With r²SCAN, we obtain for Ca11 F12 Mg1 O12 in P1 a net magnetic moment μ of 0.00 μ_B/atom.
With r²SCAN, we obtain for B2 Ir5 Mg2 Zn1 in P4/mbm a net magnetic moment μ of 0.00 μ_B/atom.
Calculations on Al7 B16 Bi8 Ni1 O48 in C2 with r²SCAN (remark: the magnetic order is undecided) yield a net magnetic moment μ of 0.04 μ_B/atom.
Calculations on S6 Sn1 Ta3 in P63/mcm with r2SCAN+rVV10 yield a net magnetic moment μ of 0.00 μ_B/atom.
Calculations on Sc2Ni3P4 in P-4m2 with r²SCAN yield a net magnetic moment μ of 0.00 μ_B/atom.
With r²SCAN, we obtain for Co3 Fe2 Si1 in P-3m1 a net magnetic moment μ of 1.82 μ_B/atom.
With r²SCAN, we obtain for Be15 Mo1 O16 in I-42m a net magnetic moment μ of 0.00 μ_B/atom.
Calculations on Cd2P2Se6 (cadmium phosphorus triselenide) in R-3 with vdW-DF-cx yield a net magnetic moment μ of 0.00 μ_B/atom.